When Y₅Zn₂Te (#140) is calculated with r2SCAN, the number of electrons in occupied 4d states per Y atom is 2.3, the mean energy of the filled yttrium 4d states measured from the Fermi level is -1.61 eV, the number of electrons in occupied 3d states per Zn atom is 9.9, the mean energy of the filled zinc 3d states measured from the Fermi level is -7.17 eV, the number of electrons in occupied 5s states per Te atom is 1.7 and the mean energy of the filled tellurium 5s states measured from the Fermi level is -12.70 eV.
When Cu₃Zn₃Ga (#65) is calculated with r2SCAN, the number of electrons in occupied 4p states per Ga atom is 3.2 and the mean energy of the filled gallium 4p states measured from the Fermi level is -3.74 eV.
When Sr₃Ag₇Zn₂ (#166) is calculated with r2SCAN, the number of electrons in occupied 4d states per Ag atom is 9.9, the mean energy of the filled silver 4d states measured from the Fermi level is -5.03 eV, the number of electrons in occupied 3d states per Zn atom is 10 and the mean energy of the filled zinc 3d states measured from the Fermi level is -7.62 eV.
When AmBrCl (#62) is calculated with r²SCAN+rVV10, the number of electrons in occupied 6d states per Am atom is 1.2, the number of electrons in occupied 5f states per Am atom is 7.0, the mean energy of the filled americium 5f states measured from the valence band edge is -0.21 eV, the number of electrons in occupied 4p states per Br atom is 5.3, the mean energy of the filled bromine 4p states measured from the valence band edge is -4.71 eV and the number of electrons in occupied 3p states per Cl atom is 5.3.
When K₄As₂O₅ (#8) is calculated with r2SCAN, the number of electrons in occupied 2p states per O atom is 5.1 and the mean energy of the filled oxygen 2p states measured from the valence band edge is -2.40 eV.
We ran r2SCAN on Ca₂MgAu₄Sn₃ (#115) and found that its number of electrons in occupied 5d states per Au atom is 9.7, its mean energy of the filled gold 5d states measured from the Fermi level is -5.05 eV, its number of electrons in occupied 5s states per Sn atom is 1.6, its mean energy of the filled tin 5s states measured from the Fermi level is -7.66 eV, its number of electrons in occupied 5p states per Sn atom is 3.5 and its mean energy of the filled tin 5p states measured from the Fermi level is -3.02 eV.
We ran r²SCAN+U on Ba6Y2Fe4O15 (P2/c) and found that its number of electrons in occupied 5p states per Ba atom is 5.9, its mean energy of the filled barium 5p states measured from the valence band edge is -11.14 eV, its number of electrons in occupied 4d states per Y atom is 1.3, its mean energy of the filled yttrium 4d states measured from the valence band edge is -2.67 eV, its number of electrons in occupied 3d states per Fe atom is 5.8 and its mean energy of the filled iron 3d states measured from the valence band edge is -4.90 eV.
We ran r2SCAN on Tl₂Mn₂CrS₆ (#12) and found that its number of electrons in occupied 6s states per Tl atom is 1.8, its mean energy of the filled thallium 6s states measured from the Fermi level is -5.31 eV, its number of electrons in occupied 6p states per Tl atom is 1.0, its number of electrons in occupied 3d states per Mn atom is 5.2, its mean energy of the filled manganese 3d states measured from the Fermi level is -3.86 eV and its number of electrons in occupied 3d states per Cr atom is 4.7.
When CoRh₉Ir₂ (#123) is calculated with r2SCAN, the number of electrons in occupied 3d states per Co atom is 7.5, the mean energy of the filled cobalt 3d states measured from the Fermi level is -2.92 eV, the number of electrons in occupied 4d states per Rh atom is 8.2, the mean energy of the filled rhodium 4d states measured from the Fermi level is -3.18 eV, the number of electrons in occupied 5d states per Ir atom is 7.8 and the mean energy of the filled iridium 5d states measured from the Fermi level is -3.60 eV.
We ran r2SCAN on Pt₃GaSi₂ (#11) and found that its number of electrons in occupied 5d states per Pt atom is 9.0, its mean energy of the filled platinum 5d states measured from the Fermi level is -4.31 eV, its number of electrons in occupied 4s states per Ga atom is 1.2, its mean energy of the filled gallium 4s states measured from the Fermi level is -7.02 eV, its number of electrons in occupied 4p states per Ga atom is 2.1 and its mean energy of the filled gallium 4p states measured from the Fermi level is -4.41 eV.
When SrCu₉Si₄ (#140) is calculated with r2SCAN, the number of electrons in occupied 3d states per Cu atom is 9.7, the mean energy of the filled copper 3d states measured from the Fermi level is -3.71 eV, the number of electrons in occupied 3p states per Si atom is 3.5 and the mean energy of the filled silicon 3p states measured from the Fermi level is -4.12 eV.
When LiMgCl₃ (#12) is calculated with r2SCAN, the number of electrons in occupied 3p states per Cl atom is 5.8 and the mean energy of the filled chlorine 3p states measured from the valence band edge is -1.36 eV.
When Tl₃Al₂(PO₄)₃ (#62) is calculated with r2SCAN, the number of electrons in occupied 6s states per Tl atom is 1.8, the mean energy of the filled thallium 6s states measured from the valence band edge is -2.65 eV, the number of electrons in occupied 6p states per Tl atom is 0.5, the mean energy of the filled thallium 6p states measured from the valence band edge is -3.05 eV, the number of electrons in occupied 3p states per Al atom is 0.7 and the mean energy of the filled aluminum 3p states measured from the valence band edge is -5.42 eV.
We ran r2SCAN on EuPt2Si2 (I4/mmm) and found that its number of electrons in occupied 3p states per Si atom is 2.8 and its mean energy of the filled silicon 3p states measured from the Fermi level is -4.18 eV.
When LaCu₄P₂ (#166) is calculated with r2SCAN, the number of electrons in occupied 3p states per P atom is 4.0 and the mean energy of the filled phosphorus 3p states measured from the Fermi level is -4.29 eV.
We ran r2SCAN on Mg2Ir2Ge3 (C2/m) and found that its number of electrons in occupied 5d states per Ir atom is 8.3, its mean energy of the filled iridium 5d states measured from the Fermi level is -3.36 eV, its number of electrons in occupied 4s states per Ge atom is 1.5, its mean energy of the filled germanium 4s states measured from the Fermi level is -9.41 eV, its number of electrons in occupied 4p states per Ge atom is 3.0 and its mean energy of the filled germanium 4p states measured from the Fermi level is -4.35 eV.
When Mg2AlSi2 (P4/mbm) is calculated with r2SCAN, the number of electrons in occupied 3p states per Al atom is 2.6, the mean energy of the filled aluminum 3p states measured from the Fermi level is -4.29 eV, the number of electrons in occupied 3p states per Si atom is 3.5 and the mean energy of the filled silicon 3p states measured from the Fermi level is -3.76 eV.
When CsPa₂O₆ (#227) is calculated with r2SCAN, the number of electrons in occupied 2p states per O atom is 4.6 and the mean energy of the filled oxygen 2p states measured from the Fermi level is -1.74 eV.
We ran r²SCAN+U+rVV10 on NiPtCl₆ (#163) and found that its number of electrons in occupied 3d states per Ni atom is 8.3, its mean energy of the filled nickel 3d states measured from the valence band edge is -3.02 eV, its number of electrons in occupied 5d states per Pt atom is 8.0, its mean energy of the filled platinum 5d states measured from the valence band edge is -3.53 eV, its number of electrons in occupied 3p states per Cl atom is 5.4 and its mean energy of the filled chlorine 3p states measured from the valence band edge is -2.22 eV.
We ran r2SCAN on Ir2FeAl (Fm-3m) and found that its number of electrons in occupied 5d states per Ir atom is 8.2, its mean energy of the filled iridium 5d states measured from the Fermi level is -3.95 eV, its number of electrons in occupied 3d states per Fe atom is 6.4, its mean energy of the filled iron 3d states measured from the Fermi level is -4.51 eV, its number of electrons in occupied 3p states per Al atom is 2.4 and its mean energy of the filled aluminum 3p states measured from the Fermi level is -5.20 eV.
We ran r²SCAN+rVV10 on RbZnInAs2 (C2/m) and found that its number of electrons in occupied 4p states per Rb atom is 6.0, its mean energy of the filled rubidium 4p states measured from the valence band edge is -11.89 eV, its number of electrons in occupied 3d states per Zn atom is 10, its mean energy of the filled zinc 3d states measured from the valence band edge is -7.17 eV, its number of electrons in occupied 5s states per In atom is 1.1 and its mean energy of the filled indium 5s states measured from the valence band edge is -6.14 eV.
We ran r2SCAN on HfPdPtZn (I-4m2) and found that its number of electrons in occupied 5d states per Hf atom is 3.2, its mean energy of the filled hafnium 5d states measured from the Fermi level is -3.37 eV, its number of electrons in occupied 4d states per Pd atom is 9.3, its mean energy of the filled palladium 4d states measured from the Fermi level is -4.02 eV, its number of electrons in occupied 5d states per Pt atom is 9.0 and its mean energy of the filled platinum 5d states measured from the Fermi level is -4.18 eV.
We ran r2SCAN on Zr₄Ni₂Al₅ (#10) and found that its number of electrons in occupied 4d states per Zr atom is 3.2, its mean energy of the filled zirconium 4d states measured from the Fermi level is -2.19 eV, its number of electrons in occupied 3d states per Ni atom is 8.8, its mean energy of the filled nickel 3d states measured from the Fermi level is -2.51 eV, its number of electrons in occupied 3p states per Al atom is 2.3 and its mean energy of the filled aluminum 3p states measured from the Fermi level is -2.75 eV.
When C4H10K2O12P4Zn2 (P-1) is calculated with r²SCAN+rVV10, the number of electrons in occupied 2p states per C atom is 3.4, the mean energy of the filled carbon 2p states measured from the valence band edge is -3.85 eV, the number of electrons in occupied 3p states per P atom is 1.3, the mean energy of the filled phosphorus 3p states measured from the valence band edge is -4.92 eV, the number of electrons in occupied 2p states per O atom is 5.1 and the mean energy of the filled oxygen 2p states measured from the valence band edge is -2.61 eV.